Simulation summary

At the rev-vdW-DF2//r²SCAN+rVV10 level, AlMe2Cl adsorbed on GaN(0001), with three F for every four top Ga atoms (coverage 0.95 per nm², reacted: split into AlC2H6 (on F and Ga) and Cl (on Ga), 1 Al-Cl bond opened) (remark: not checked against measurements; the slab has an unscreened polarization field; counts from the monomer, though the vapour can be largely dimers; other products may be lower) shows a reactive adsorption energy E_ads vs. gas-phase adsorbate (more negative = stronger binding) of -3.48 eV.